Ca3Zn3Ga8 (Immm), (123) surface by r2SCAN meta-GGA => surface formation energy 0.79 J m-2
Tl$_8$Ba (I4/mmm), (11$\bar{2}$)-oriented surface by r2SCAN+rVV10 => surface formation energy 0.55 J m-2
Zn$_2$PtCa (Cmcm), (112)-oriented surface by r2SCAN meta-GGA => surface formation energy 0.92 J m-2
Zr$_2$SbP (P6$_3$/mmc), (20$\bar{2}$1)-oriented surface by r2SCAN meta-GGA => surface formation energy 1.38 J m-2
Zn$_2$Zr$_3$O (P4$_1$32), (221)-oriented surface by r2SCAN meta-GGA => surface formation energy 1.69 J m-2
GaNb$_{48}$Si$_{15}$ (P1), (100)-oriented surface by r2SCAN meta-GGA => surface formation energy 2.51 J m-2
Dy2Au3Ga5 (Ibam), (130) surface by r2SCAN meta-GGA => surface formation energy 1.12 J m-2
Rh$_3$Pr$_2$Ge (R$\bar{3}$m), (11$\bar{2}$3)-oriented surface by r2SCAN meta-GGA => surface formation energy 1.34 J m-2
IrYSi$_3$ (I4mm), (213)-oriented surface by r2SCAN meta-GGA => surface formation energy 1.43 J m-2
Bi$_2$Cs$_2$O$_5$ (Imma), (011)-oriented surface by r2SCAN meta-GGA => surface formation energy 0.32 J m-2
V$_3$SeCl$_7$ (P3m1), (11$\bar{2}$0)-oriented surface by r2SCAN meta-GGA => surface formation energy 0.48 J m-2
ZnErCsSe$_3$ (Cmcm), (130)-oriented surface by r2SCAN meta-GGA => surface formation energy 0.32 J m-2
A15 V3Sb (Pm-3n), (211) surface by r2SCAN meta-GGA => surface formation energy 2.16 J m-2
PbBa$_{15}$O$_4$F$_{24}$ (Cm), (10$\bar{1}$)-oriented surface by r2SCAN meta-GGA => surface formation energy 0.41 J m-2
V3C (Cmcm), (021) surface by r2SCAN meta-GGA => surface formation energy 2.81 J m-2
SnAg$_7$Ba$_8$Te$_8$F$_8$ (F222), (010)-oriented surface by r2SCAN+rVV10 => surface formation energy 0.59 J m-2
Ti$_4$Ca$_{23}$BaO$_{32}$ (Cmmm), (110)-oriented surface by r2SCAN meta-GGA => surface formation energy 0.64 J m-2
NiZr$_2$As$_2$ (P6$_3$/mmc), (10$\bar{1}$2)-oriented surface, spin-unpolarized by r2SCAN meta-GGA => surface formation energy 1.47 J m-2
Al$_4$Co$_5$Si (P4/mmm), (110)-oriented surface by r2SCAN meta-GGA => surface formation energy 2.13 J m-2
La2Pd4Zn5 (Fmmm), (133) surface by RPBE => surface formation energy 0.82 J m-2
NaPd6Si4 (P-6m2), (20-21) surface by r2SCAN meta-GGA => surface formation energy 1.08 J m-2
potassium metatitanate (Cmcm), (311)-oriented surface by r2SCAN+rVV10 => surface formation energy 0.67 J m-2
Nb3AlC2 (P63/mmc), (0001) surface by DFT-LDA => surface formation energy 2.52 J m-2
BiAu$_2$Ca$_2$ (P4/mbm), (111)-oriented surface by r2SCAN+rVV10 => surface formation energy 0.84 J m-2
SrInSnH (P3m1), (10-12) surface by r2SCAN+rVV10 (remark: may be polar) => surface formation energy 0.80 J m-2
NbS$_2$ICl (P$\bar{1}$), (102)-oriented surface by r2SCAN+rVV10 => surface formation energy 0.26 J m-2
Pt$_2$FeTi (I4/mmm), (112)-oriented surface by r2SCAN meta-GGA => surface formation energy 2.03 J m-2
ZnMn2Se4 (Fd-3m), (100) surface by r2SCAN meta-GGA => surface formation energy 0.45 J m-2
Ir$_2$Tb$_2$Ge (C2/c), (101)-oriented surface by r2SCAN meta-GGA => surface formation energy 1.33 J m-2
Pt$_3$Ni$_7$ (Pmm2), (001)-oriented surface by r2SCAN meta-GGA => surface formation energy 2.08 J m-2
HgS$_2$O$_7$ (P2$_1$/c), (001)-oriented surface by r2SCAN meta-GGA => surface formation energy 0.21 J m-2
MnSi$_2$Se$_4$ (R$\bar{3}$m), (0001)-oriented surface by r2SCAN+rVV10 => surface formation energy 0.16 J m-2